CuZnTiO4 in Imma / HSE06, on the structure from r2SCAN+U / electronic permittivity 4.70
TlPaO3 in Pm-3m / r2SCANh / electronic permittivity 5.23 / lowest optical vibration at Γ 53 cm⁻¹ / highest vibration at Γ, with the longitudinal shift 650 cm⁻¹
ordered Sc0.125Al0.875N in Cm / HSE06 / electronic permittivity 4.39 / lowest optical vibration at Γ 198 cm⁻¹ / highest vibration at Γ, with the longitudinal shift 903 cm⁻¹
Ba6SrNi2O9 in I4mm / PBEsol+U, on the structure from r2SCAN+U / electronic permittivity 4.44
Tl3In3Se2S4 in C2/m / r2SCAN / electronic permittivity 9.48 / lowest optical vibration 23 cm⁻¹ / highest vibration at Γ, with the longitudinal shift 268 cm⁻¹ / largest principal refractive index 3.34 / mean Born charge of In 4.12 e
Pa3Ir3Sb4 in I-43d / r2SCAN / electronic permittivity 29.72 / lowest optical vibration at Γ 68 cm⁻¹ / highest vibration at Γ, with the longitudinal shift 193 cm⁻¹
CsRbHfWB2O9 in P21 / r2SCAN / electronic permittivity 2.63 / lowest optical vibration at Γ 22 cm⁻¹ / highest vibration at Γ, with the longitudinal shift 1437 cm⁻¹
Gd2CuTiO6 in P21/m / HSE06, on the structure from r2SCAN+U / electronic permittivity 4.85
KLiLu2O4 in R3m / HSE06 / electronic permittivity 3.24 / lowest optical vibration at Γ 36 cm⁻¹ / highest vibration at Γ, with the longitudinal shift 753 cm⁻¹
Na10Cu5Ti4GeO20 in C2/m / HSE06, on the structure from r2SCAN+U / electronic permittivity 3.95
orthorhombic Bi4Ti3O12 in Aea2 / r2SCANh / electronic permittivity 5.84 / lowest optical vibration at Γ -47 cm⁻¹ / highest vibration at Γ, with the longitudinal shift 866 cm⁻¹
CaGe3Se4 in P1 / B3LYP / electronic permittivity 8.02 / lowest optical vibration at Γ 59 cm⁻¹ / highest vibration at Γ, with the longitudinal shift 222 cm⁻¹
CsGaHf2O6 in Immm / r2SCANh / electronic permittivity 3.24 / lowest optical vibration at Γ 16 cm⁻¹ / highest vibration at Γ, with the longitudinal shift 727 cm⁻¹
Ba3Si6O7(CN2)2N4 in P1 / PBE0 / electronic permittivity 2.98 / lowest optical vibration at Γ 7 cm⁻¹ / highest vibration at Γ, with the longitudinal shift 2337 cm⁻¹
Ba4HfTi3O12 in R3m / r2SCAN / electronic permittivity 5.31 / lowest optical vibration at Γ 48 cm⁻¹ / highest vibration at Γ, with the longitudinal shift 795 cm⁻¹ / mean frequency of the polar vibrations 49 cm⁻¹
MgBeF4 in Cmcm / r2SCAN / electronic permittivity 1.92